Computed values

With HSE06, we obtain for NiAs-type BaO [P63/mmc] (at 12 GPa) a calculated minimum direct energy gap of 3.754 eV. Experiment gives BaO (NaCl type, Fm-3m) at ambient pressure a smallest direct gap of 3.98 eV (single crystal, 2 K, direct gap at X point). Calculations on orthorhombic cadmium tin antimonide CdSnSb2 [Pmm2, no. 25] with TPSSh (remark: doubtful: it includes the strain energy of another functional's geometry) yield an E − E(I-42d ordering) of 16.79 meV atom⁻¹. Calculations on monoclinic RuCuAl4 intermetallic [C2/m, no. 12] with PBEsol yield an average DOS within approximately ±0.2 eV of the Fermi level of 0.223 states/eV per atom. With rev-vdW-DF2, we obtain for trigonal zirconium molybdenum oxide ZrMo2O8 [P-3m1, no. 164] (+2% uniaxial strain along [11-20]) (remark: doubtful: the cells may differ in a second way, such as a distortion that only some of them made, so their differences needn't come from the stated change) a strain averaged over the two transverse directions of -4.654 %. With LDA, we obtain for PdNb2Se6 [C2/m] (-1.5% biaxial strain in the (100) plane) an average DOS within approximately ±0.2 eV of the Fermi level of 0.216 states/eV per atom. With PET-OMat-S (machine-learned potential), we obtain for Au4Si3Sb [I4/mmm] a cell volume per atom of 20 Å^3/atom. With r2SCAN+rVV10, we obtain for tetragonal IrCo3CuAl3 intermetallic [P4mm, no. 99] an average DOS within approximately ±0.2 eV of the Fermi level of 0.537 states/eV per atom, a spin polarization near the Fermi level of -44.62 % and a largest on-site spin moment of 1.935 μB. Calculations on NiAu2Cu5 [Pmmm] with PET-OMat-S (machine-learned potential) (remark: without LO-TO splitting) yield a highest Γ-point phonon frequency of 239 1/cm.